Calculations on I41/a HfGeO4(001) on Fm-3m CaO(100) with r2SCAN+rVV10 yield an interfacial work of separation of 0.972 J m⁻², a minimum atom–atom distance between film and substrate of 2.38 Å and a potential step due to the interface dipole of 0.703 eV.
Calculations on InOBr/BiITe bilayer with r2SCAN+rVV10 yield an interlayer binding energy per unit area of 9.90 meV Å⁻², a vertical distance between the layers of 3.58 Å and an interface dipole barrier of 0.0201 eV.
With r2SCAN+rVV10 with HSE06 band edges, we obtain for KI(100) [Fm3̄m]/RbAlF₄(001) [P4/mbm] a valence band offset (KI relative to RbAlF₄) of 2.05 eV and a conduction band offset (KI relative to RbAlF₄) of -2.90 eV.
Calculations on I4/mcm Fe2B(001) on Pna21 ZnSiN2(010) with r2SCAN+rVV10 yield a minimum atom–atom distance between film and substrate of 1.45 Å and a potential step due to the interface dipole of 1.29 eV.
With r2SCAN+rVV10, we obtain for the SrMg₂Bi₂(0001) [P3̄m1]/CuBS₂(103) [I4̄2d] interface, lattice match 4 an interfacial work of separation of 0.841 J m⁻², a minimum atom–atom distance between film and substrate of 2.38 Å and a potential step due to the interface dipole of -0.556 eV.
Calculations on the BaAg₅(101̄0) [P6/mmm]/CoSi(100) [P2₁3] interface with r2SCAN+rVV10 yield an interfacial work of separation of 1.88 J m⁻², a minimum atom–atom distance between film and substrate of 2.50 Å and a contact potential difference (CPD) of -1.82 eV.
Calculations on RbYS₂(0001) [R3̄m]/Cs₂ZrCl₆(110) [Fm3̄m], lattice match 2 with r2SCAN+rVV10 with HSE06 band edges yield a valence band offset (RbYS₂ relative to Cs₂ZrCl₆) of 4.23 eV and a conduction band offset (RbYS₂ relative to Cs₂ZrCl₆) of 2.52 eV.
Calculations on the Cu(111) [Fm3̄m]/Sb(0001) [R3̄m] interface with r2SCAN+rVV10 yield an interfacial work of separation of 1.41 J m⁻², a minimum atom–atom distance between film and substrate of 2.67 Å and a contact potential difference (CPD) of 0.712 eV.
Calculations on the Ag₂F(011̄1) [P3̄m1]/HfSiO₄(100) [I4₁/amd] interface with r2SCAN+rVV10 yield a minimum atom–atom distance between film and substrate of 2.04 Å and a potential step due to the interface dipole of -0.733 eV.
Calculations on Ag₅SbS₄(010) [Cmc2₁]/Bi₂Te₂Se(0001) [R3̄m], lattice match 2 with r2SCAN+rVV10 with HSE06 band edges yield a valence band offset (Ag₅SbS₄ relative to Bi₂Te₂Se) of -0.769 eV and a conduction band offset (Ag₅SbS₄ relative to Bi₂Te₂Se) of 0.415 eV.
With HSE06 with spin–orbit coupling, we obtain for In0.5625Ga0.4375P/Al0.3125Ga0.6875As0.1875P0.8125 on GaP0.8125Sb0.1875(001) a conduction band offset (Al₀.₃₁₂₅Ga₀.₆₈₇₅As₀.₁₈₇₅P₀.₈₁₂₅ relative to In₀.₅₆₂₅Ga₀.₄₃₇₅P) of -0.0385 eV, a valence band offset (In₀.₅₆₂₅Ga₀.₄₃₇₅P relative to Al₀.₃₁₂₅Ga₀.₆₈₇₅As₀.₁₈₇₅P₀.₈₁₂₅) of 0.139 eV, a calculated energy gap of In₀.₅₆₂₅Ga₀.₄₃₇₅P of 1.88 eV and a calculated energy gap of Al₀.₃₁₂₅Ga₀.₆₈₇₅As₀.₁₈₇₅P₀.₈₁₂₅ of 1.98 eV.
Calculations on the In₀.₃₁₂₅Al₀.₆₈₇₅Sb/In₀.₄₃₇₅Al₀.₃₁₂₅Ga₀.₂₅As₀.₀₆₂₅Sb₀.₉₃₇₅ heterojunction on a (001) In₀.₃₁₂₅Al₀.₆₈₇₅Sb substrate with HSE06 with spin–orbit coupling yield a conduction band offset (In₀.₄₃₇₅Al₀.₃₁₂₅Ga₀.₂₅As₀.₀₆₂₅Sb₀.₉₃₇₅ relative to In₀.₃₁₂₅Al₀.₆₈₇₅Sb) of -0.524 eV, a valence band offset (In₀.₃₁₂₅Al₀.₆₈₇₅Sb relative to In₀.₄₃₇₅Al₀.₃₁₂₅Ga₀.₂₅As₀.₀₆₂₅Sb₀.₉₃₇₅) of -0.135 eV, a calculated energy gap of In₀.₃₁₂₅Al₀.₆₈₇₅Sb of 1.34 eV and a calculated energy gap of In₀.₄₃₇₅Al₀.₃₁₂₅Ga₀.₂₅As₀.₀₆₂₅Sb₀.₉₃₇₅ of 0.684 eV.
With r2SCAN+rVV10, we obtain for Pm-3m MgAu(110) on Fm-3m MgO(100), fit 2 a minimum atom–atom distance between film and substrate of 2.13 Å and a potential step due to the interface dipole of 1.30 eV.
With r2SCAN+rVV10, we obtain for the NbB(010) [Cmcm]/Ni(110) [Fm3̄m] interface, lattice match 2 an interfacial work of separation of 4.66 J m⁻² and a minimum atom–atom distance between film and substrate of 2.13 Å.
With r2SCAN+rVV10 with HSE06 band edges, we obtain for AlAs(110) [F4̄3m]/Si(100) [Fd3̄m], lattice match 4 a valence band offset (AlAs relative to Si) of -0.756 eV and a conduction band offset (AlAs relative to Si) of 0.108 eV.
With r2SCAN+rVV10, we obtain for Fm-3m Cu(111) on Fm-3m RaF2(111) (remark: this method failed a lab check: work of separation) an interfacial work of separation of 0.592 J m⁻².